We ran r²SCAN+SOC on orthorhombic AgBa4Zn3 (space group Pmm2, orthorhombic) and found that its D(E) averaged from about 0.4 eV below to about 0.4 eV above EF is 0.917 states/eV per atom.

When orthorhombic ferrosoferric oxide (space group Cmcm, orthorhombic) is calculated with r2SCAN meta-GGA (remark: not the ground state), the D(E) averaged from about 0.4 eV below to about 0.4 eV above EF is 0.306 states/eV per atom, the spin polarization P close to the Fermi level is -96.05 % and the largest single-site spin moment (m_max) is 3.948 Bohr magnetons. As measured, Fe3O4 (Fd-3m) has an ordered moment of 3.82 μB (for Fe, A site, polarized neutron diffraction).

We ran HISS on V_S^{×} in monoclinic AsSZr (space group C2/m, monoclinic) (30-atom simulation cell) and found that its D(E) averaged from about 0.4 eV below to about 0.4 eV above EF is 0.149 states/eV per atom.

When Mg_Nb in A15 triniobium aluminide (1 of 24 replaced) is calculated with BLYP, the D(E) averaged from about 0.4 eV below to about 0.4 eV above EF is 1.075 states/eV per atom.

We ran v2-sregTM on a neutral W vacancy in WRh6Sn (space group P4/mmm) (32-atom cell) and found that its D(E) averaged from about 0.4 eV below to about 0.4 eV above EF is 0.854 states/eV per atom.

When Hf substituting for Sc in Mg3Sc3Rh2 (space group P-62m) (1 in 9) is calculated with BEEF-vdW, the D(E) averaged from about 0.4 eV below to about 0.4 eV above EF is 0.760 states/eV per atom.

When V_Au^{×} (site 1 of 4) in tetragonal Au9Mg2Zn (space group P4/mmm, tetragonal) (24-atom simulation cell) is calculated with DFT (PBEsol), the D(E) averaged from about 0.4 eV below to about 0.4 eV above EF is 0.279 states/eV per atom.

When P_Te in cubic Cu3MoTe4 (space group P-43m, cubic) (1 of 16 replaced) is calculated with SG4, the D(E) averaged from about 0.4 eV below to about 0.4 eV above EF is 0.577 states/eV per atom.

We ran DFT-LDA on H-phase AlCTi2 and found that its D(E) averaged from about 0.4 eV below to about 0.4 eV above EF is 0.403 states/eV per atom.

We ran r2SCAN meta-GGA on Ag substituting for Cu (next to 9 Cu and 3 Ni) in CoNi3Cu3 (space group R3m) (8.33% Ag) and found that its D(E) averaged from about 0.4 eV below to about 0.4 eV above EF is 0.798 states/eV per atom, its spin polarization P close to the Fermi level is -62.32 %, its cell spin magnetic moment is 16.03 Bohr magnetons and its largest single-site spin moment (m_max) is 1.966 Bohr magnetons.

We ran vdW-DF-C09 on a neutral W-on-Ta antisite (3-fold site) in Ta2NbWC3 (space group R3m) (28-atom cell) and found that its D(E) averaged from about 0.4 eV below to about 0.4 eV above EF is 0.379 states/eV per atom.

We ran rev-vdW-DF2 on V_Al^{×} in tetragonal Al2Y3 (space group P4/mbm, tetragonal) (30-atom simulation cell) and found that its D(E) averaged from about 0.4 eV below to about 0.4 eV above EF is 1.254 states/eV per atom.